Calculated properties

| crystal | case | theory | remark | result |
|---|---|---|---|---|
| atomic Br adsorbed on Al-terminated Al3Ta(110) precovered with 6.5 Al per nm² | 1.4 nm² cell | r2SCAN+rVV10//rev-vdW-DF2 | the same calculation in rev-vdW-DF2 missed its lab check on clean surfaces | adsorption energy ΔE_ads (exothermic negative) -3.30 eV; ΔE_ads relative to the clean surface (positive = weaker adsorption) 0.16 eV |
| Ta(NtBu)(NEt2)3 adsorbed on bare GaN(10-10) | molecular adsorbate, areal density 0.55 nm⁻² | r2SCAN+rVV10 | not checked against measurements; partly dissociated, with a bond stretched by over 18% | adsorbate binding energy Eb (more negative = stronger binding) -3.69 eV |
| SiHCl₃ on N(CH₃)₂-covered, Si-terminated NbSi₂(101̄2) (N(CH₃)₂ coverage 3.9 nm⁻²) | lateral cell area: 1.53 nm² | RPBE//rev-vdW-DF2 | the same calculation in rev-vdW-DF2 missed its lab check on clean surfaces | adsorption energy ΔE_ads (exothermic negative) 0.25 eV |
| CF₂ adsorbed on fluorinated α-Al₂O₃(11̄02) with 8.2 terminal F and 8.2 bridging F per nm² | molecular adsorbate, areal density 0.82 nm⁻² | rev-vdW-DF2//r2SCAN+rVV10 | not checked against measurements; the surface is metastable, as it has a lower form; a bond of the surface opens | adsorbate binding energy Eb (more negative = stronger binding) -1.45 eV |
| Hf(NMe2)4 adsorbed on β-Si3N4(0001) with 6.0 Si-H and 6.0 NH per nm² | molecular adsorbate, areal density 0.67 nm⁻² | HSE06-D3//r2SCAN+rVV10 | not checked against measurements | adsorbate binding energy Eb (more negative = stronger binding) -0.99 eV |
| Rh(C₂H₄)₂(acac) adsorbed on Rh(211) precovered with 4.5 Si per nm² | 1.78 nm² cell, acac: acetylacetonate | optB88-vdW//rev-vdW-DF2 | the same calculation in rev-vdW-DF2 missed its lab check on clean surfaces | adsorption energy ΔE_ads (exothermic negative) -2.90 eV |
| Co(CO)₄ on Al/Co-terminated CoAl(110) with 2.2 preadsorbed CH₃CH(CH₂)CH₃ per nm² | lateral cell area: 0.91 nm² | RPBE//rev-vdW-DF2 | the same calculation in rev-vdW-DF2 missed its lab check on clean surfaces; it may split as it lands | adsorption energy ΔE_ads (exothermic negative) -2.08 eV |
| Ru(dmbd)(CO)3 adsorbed on Ru(0001) precovered with 3.8 CO per nm² | 1.59 nm² cell, dmbd: 2,3-dimethylbutadiene | optB88-vdW//rev-vdW-DF2 | the same calculation in rev-vdW-DF2 missed its lab check on clean surfaces; a ligand is bound by another atom than usual; an adsorbed state may be short-lived | adsorption energy ΔE_ads (exothermic negative) -3.62 eV |
| CHF₃ on an aminated monoclinic HfO₂(001) slab with 3.8 bridging NH₂ and 3.8 bridging OH per nm² | molecular adsorbate, areal density 0.95 nm⁻² | HSE06-D3//r2SCAN+rVV10 | not checked against measurements; the surface is metastable, as it has a lower form | adsorbate binding energy Eb (more negative = stronger binding) -0.37 eV |
| Ni(dmap)2 adsorbed on Al/Ni-terminated NiAl(110) precovered with 1.8 CH3CH(CH2)CH3 per nm² | 1.64 nm² cell, dmap: 1-dimethylamino-2-propoxide | rev-vdW-DF2 | this method missed its lab check on clean surfaces | adsorption energy ΔE_ads (exothermic negative) -2.13 eV; ΔE_ads relative to the clean surface (positive = weaker adsorption) -0.10 eV |
| SiMe3(NMe2) adsorbed on bare Ni(100) | coverage 1.04 per nm², intact | vdW-DF2 | the same calculation in r2SCAN+rVV10 missed its lab check | adsorbate binding energy Eb (more negative = stronger binding) -0.74 eV |
| SiH2I2 adsorbed on Si-terminated TaSi2(10-12) precovered with 7.9 Br per nm² | 1.53 nm² cell | optB88-vdW//rev-vdW-DF2 | the same calculation in rev-vdW-DF2 missed its lab check on clean surfaces; the surface itself rearranges; an adsorbed state may be short-lived; it may split as it lands; the layer has a lower arrangement that the search missed; may include a further rebuilding of the surface | adsorption energy ΔE_ads (exothermic negative) -0.58 eV |
| NH₃ on iridium(111) with a Me-amd precoverage of 2.5 per nm² | 1.61 nm² cell, Me-amd: N,N'-dimethylacetamidinate | r2SCAN+rVV10//rev-vdW-DF2 | the same calculation in rev-vdW-DF2 missed its lab check on clean surfaces | adsorption energy ΔE_ads (exothermic negative) -0.95 eV |
| SiH₂Cl₂ on an otherwise clean Au(111) surface | molecular adsorbate, areal density 0.86 nm⁻² | vdW-DF2 | the same calculation in r2SCAN+rVV10 missed its lab check; the real surface's reconstruction is left out | adsorbate binding energy Eb (more negative = stronger binding) -0.36 eV |
| Ta(NtBu)(NEt2)3 adsorbed on 4H-SiC(0001), with one H on each top Si atom | molecular adsorbate, areal density 0.64 nm⁻² | ωB97M-V//r2SCAN+rVV10 | not checked against measurements | adsorbate binding energy Eb (more negative = stronger binding) -1.00 eV |
| Mo(N(CH3)2)4 adsorbed on Si-terminated tetragonal MoSi2(112) precovered with 4.8 I per nm² | lateral cell area: 1.65 nm² | r2SCAN+rVV10//rev-vdW-DF2 | the same calculation in rev-vdW-DF2 missed its lab check on clean surfaces; includes a transfer of charge that depends on the cell, and is probably overstated | adsorption energy ΔE_ads (exothermic negative) -1.92 eV |